DFT results

transition-state theory on r2SCAN+rVV10 run on a-TiO2 (4.1 OH/nm²), reaction O-H* + MoCl5 → O-MoCl4* + HCl at a full inhibitor layer of 3-hexyne (bound by hexyne + H* → C6H11*; 2.7 per nm²), 1.46 nm² cell, gas at 10 Pa (remark: not checked against measurements; from a constrained structure, not a true saddle; one patch of a glass that a learned potential made; with estimated vibrations) finished: log10 of net reaction events per site per second at 250 °C, disregarding competing reactions = 1.3, log10 of net reaction events per site per second at 400 °C, disregarding competing reactions = 0.7, log10 of net reaction events per site per second at 550 °C, disregarding competing reactions = 0.3
transition-state theory on rev-vdW-DF2//r2SCAN+rVV10 run on Ru (0001), bare, reaction RuO4 → RuO3* + O* at a full inhibitor layer of hexafluoroacetylacetone (enol) (bound by Hhfac → C5HO2F6* + ½ H2; 2.5 per nm²), less one molecule per cell,, 1.57 nm² cell, gas at 10 Pa (remark: not checked against measurements; from a constrained structure, not a true saddle; the inhibitors move aside, over an unknown barrier; with estimated vibrations) finished: log10 of net reaction events per site per second at 150 °C, disregarding competing reactions = 4.2, log10 of net reaction events per site per second at 250 °C, disregarding competing reactions = 3.9, log10 of net reaction events per site per second at 350 °C, disregarding competing reactions = 3.5